DFT results

AlGa3N3As [Pm, #6] by DFT-HSE06 -> electronic DOS in a window of about ±0.4 eV centered on the Fermi energy 0.029 states/eV per atom
ordered PdAl0.875Ga0.125 [Cmmm, #65], middle pair by DFT-r2SCAN -> electronic DOS in a window of about ±0.4 eV centered on the Fermi energy 0.322 states/eV per atom, energy of the pair relative to the two isolated defects 0.001 eV
TiRh5 [Cmmm], Zr substituting for Ti, 1 in 6 by DFT-PBEsol -> electronic DOS in a window of about ±0.4 eV centered on the Fermi energy 1.032 states/eV per atom
AlB2-type YB2, K-on-Y substitution (KY), 1 in 8 by DFT (LDA) -> electronic DOS in a window of about ±0.4 eV centered on the Fermi energy 0.380 states/eV per atom
BiSc2O [P4/nmm, #129], neutral interstitial O (O_i), 32-atom cell by DFT-HSE06 -> electronic DOS in a window of about ±0.4 eV centered on the Fermi energy 0.292 states/eV per atom
Bi3Se4 [R-3m] by rev-vdW-DF2 -> electronic DOS in a window of about ±0.4 eV centered on the Fermi energy 0.405 states/eV per atom
SnIrLa [P31m, #157] by mBEEF -> electronic DOS in a window of about ±0.4 eV centered on the Fermi energy 0.567 states/eV per atom
Co2Rh [Fd-3m, #227], neutral Rh-on-Co antisite (RhCo), 24-atom cell by DFT-PBEsol -> electronic DOS in a window of about ±0.4 eV centered on the Fermi energy 1.240 states/eV per atom, spin polarization near the Fermi level -55.99 %, total magnetic moment per cell 36.01 Bohr magnetons, maximum local spin moment 1.911 Bohr magnetons
In2RhIr [P4/mmm, #123], Ni-on-Rh substitution (NiRh), 1 in 8 by DFT-HSE06 -> electronic DOS in a window of about ±0.4 eV centered on the Fermi energy 0.315 states/eV per atom
Sc4SbTeSe2 [P2/m, #10] by LAK -> electronic DOS in a window of about ±0.4 eV centered on the Fermi energy 0.520 states/eV per atom
Mg5In6Ga [Immm], Cd substituting for Mg (site 3 of 3), 10% Cd by DFT-PBEsol -> electronic DOS in a window of about ±0.4 eV centered on the Fermi energy 0.387 states/eV per atom
AuCu2AlS4 [I-42m], Zn substituting for Al, 1 in 4 by SOGGA -> electronic DOS in a window of about ±0.4 eV centered on the Fermi energy 0.613 states/eV per atom
Hf3Zr2CN4 [R3m], neutral Zr vacancy (site 1 of 2), 30-atom cell by DFT-PBEsol -> electronic DOS in a window of about ±0.4 eV centered on the Fermi energy 0.242 states/eV per atom
Ga2Ni5Sb [I4/mmm, #139], neutral Sb-on-Ga antisite (SbGa), 32-atom cell by HISS -> electronic DOS in a window of about ±0.4 eV centered on the Fermi energy 0.331 states/eV per atom
SnPdPtRh [Pmmm, #47], neutral missing Pt atom (VPt), 32-atom cell by DFT-HSE06 -> electronic DOS in a window of about ±0.4 eV centered on the Fermi energy 0.586 states/eV per atom
Hf2Zr2C3O [R-3m], neutral Hf vacancy, 32-atom cell by DFT-HSE06 -> electronic DOS in a window of about ±0.4 eV centered on the Fermi energy 0.135 states/eV per atom